{"formula": "AgInSr3", "case": "slab model of the (001) surface, t_film ≈ 11 Å, surface ∥ parent {110}_tet, Tl replacing the outermost In", "xc": "r²SCAN", "work function Φ [eV]": 2.91}
{"formula": "L12 Pt3V", "case": "(3 1 1) slab, slab thickness = 3.5 Å", "xc": "GGA-PBEsol", "work function Φ [eV]": 5.07}